An ordered monolayer of the carboxylic acid C13H26O2 (R-COOH → RCOO* + H*, R = dodecyl, H* on a surface anion) on uncoated rutile-phase SnO2(110) (3.11 molecules per square nanometre, with 2 in the computational cell) was studied in rev-vdW-DF2 (remark: this kind of calculation missed its lab check; sensitive to the slab's thickness; such tilts were far too large), where its mean tilt of the tails from the surface normal equals 58 degrees.